Simulation summary

When Ta randomly substituted for Al in aluminium in Fm-3m, No. 225 (5.8 defects per 100 lattice sites) is calculated with DFT (PBEsol), the typical distance from Ta to the nearest Ta is 3.49 Å, the typical distance from Ta to the nearest Al is 2.79 Å and the typical distance from Al to the nearest Al is 2.80 Å.